We ran PET-OMat-S (machine-learned potential) on HLaS [#129] and found that its elastic modulus C44 is 45.45 GPa, its isotropic Poisson ratio (VRH) is 0.260, its polycrystalline longitudinal sound velocity is 5.011 km s⁻¹, its polycrystalline transverse sound velocity is 2.856 km s⁻¹ and its ΘD (elastic) is 360.6 K. We ran rigid-ion Morse (force field) on BaO6SrZr2 [#121] and found that its elastic modulus C44 is 77.80 GPa, its isotropic Poisson ratio (VRH) is 0.244, its polycrystalline longitudinal sound velocity is 7.081 km s⁻¹, its polycrystalline transverse sound velocity is 4.121 km s⁻¹ and its ΘD (elastic) is 558.0 K. When Cd2HgSeTe2 [P3m1] is calculated with PET-OMat-S (machine-learned potential), the elastic modulus C44 is 13.03 GPa and the isotropic Poisson ratio (VRH) is 0.324. When CuInSSe [#160] is calculated with PET-MAD-S 1.6 (machine-learned potential), the elastic modulus C44 is 10.69 GPa, the isotropic Poisson ratio (VRH) is 0.342, the polycrystalline longitudinal sound velocity is 3.945 km s⁻¹, the polycrystalline transverse sound velocity is 1.933 km s⁻¹ and the ΘD (elastic) is 228.4 K. We ran EAM (force field) on Co2CuNi [#139] and found that its elastic modulus C44 is 105.3 GPa, its isotropic Poisson ratio (VRH) is 0.321, its polycrystalline longitudinal sound velocity is 5.408 km s⁻¹, its polycrystalline transverse sound velocity is 2.779 km s⁻¹ and its ΘD (elastic) is 413.8 K. When Ge3Si2Sn [#156] is calculated with DFT-PBEsol, the elastic modulus C44 is 39.81 GPa. When Zn5SeTe4 [I-4] is calculated with PET-MAD-S 1.6 (machine-learned potential), the elastic modulus C44 is 33.60 GPa. We ran PET-OMat-S (machine-learned potential) on AsAuCu2S4 [#111] and found that its elastic modulus C44 is 25.76 GPa.